Computed values

With B3LYP-D4/C-PCM with 12 explicit outer waters, we obtain for aqueous [HgBr(H2O)5]⁺ (octahedral, singlet) an average bond distance r(Hg–Br) of 2.552 angstrom, a ⟨r(Hg–OH2)⟩ of 2.548 angstrom, a H-bond count with outer waters (solute as donor) of 10 and a count of accepted hydrogen bonds from outer-sphere water of 6.